Computed values

crystal & space group & case & method & remark & lowest zone-center optical phonon frequency (negative if imaginary) [1/cm] \\
\hline
tetragonal Ca₅Mg₄Al & P4/mmm, No. 123 & - & DFT (PBEsol) & - & 65.33 \\
monoclinic Zn₂Cd₃SeTe₄ & Cm, No. 8 & - & PET-MAD-S 1.6 (machine-learned potential) & - & 33.57 \\
tetragonal V₄Fe₂NiPtSn₄ & I4̄, No. 82 & - & MACE-MPA-0 (machine-learned potential) & - & 67.60 \\
monoclinic Y₂CoFeCSi₂ & Cm, No. 8 & - & PET-OMat-S (machine-learned potential) & - & 149.0 \\
orthorhombic ScCrB₄ & Cmmm, No. 65 & - & PET-OMat-S (machine-learned potential) & - & 238.3 \\
rhombohedral ZrV₂NiSi₂ & R3̄m, No. 166 & - & SevenNet-l3i5 (machine-learned potential) & doubtful: it relaxed to a cell whose proportions differ from the given one's by over 8% & 121.9 \\
orthorhombic LaNiGaSi & Cmcm, No. 63 & - & hybrid DFT (HSE06) & - & 85.28 \\
InAl4NSb4 & R3m & - & PET-OMat-S (machine-learned potential) & - & -173.7 \\
ScHfBi & P4/nmm & - & DFT (PBEsol) & - & 62.28 \\
monoclinic Ti₄CoO₈ & C2/m, No. 12 & - & DFT (PBEsol) & - & 86.52 \\
rhombohedral RbBrF₂ & R3̄m, No. 166 & - & DFT (r2SCAN) & - & 67.40 \\
monoclinic C₅H₄N₂O₂ & P2₁/m, No. 11 & at 1 gigapascals & HSE06+D3(BJ) & - & 44.24 \\
tetragonal PtIr₄Al₅ & P4/m, No. 83 & - & PET-OMat-S (machine-learned potential) & - & 75.08 \\
Mg2Pb2S2TeSe & Pm & - & PET-OMat-S (machine-learned potential) & - & 25.68 \\
cubic LiZrIrSn & F4̄3m, No. 216 & - & hybrid DFT (HSE06) & - & 157.8 \\
tetragonal Cs₂MnBr₄ & I4/mmm, No. 139 & - & DFT (PBEsol) & not the ground state & 40.77 \\
tetragonal Sr₂CaSnO & P4/mmm, No. 123 & - & MACE-MPA-0+D3(BJ) (machine-learned potential) & - & 86.72 \\
BaAuRhP2 & I-4m2 & - & PET-OMat-S (machine-learned potential) & - & -40.49 \\
monoclinic C₁₂H₁₂S₄ & P2₁/c, No. 14 & at 1 gigapascals & r²SCAN+D3(BJ) & - & 23.39 \\
hexagonal Na₃Tl₃Ga₂N₆ & P6̄, No. 174 & - & SevenNet-l3i5 (machine-learned potential) & - & 44.44 \\
tetragonal Ti₂InGe & P4/mmm, No. 123 & - & PET-OMAD-S (machine-learned potential) & - & 102.9 \\
TiNb2Pb & P42/mmc & - & PET-OMat-S (machine-learned potential) & - & 62.55 \\
Zr2FeRh & P4/mmm & - & MACE-MPA-0 (machine-learned potential) & - & 83.25 \\
Cs2WO3 & P-62c & - & DFT (r2SCAN) & - & 33.30 \\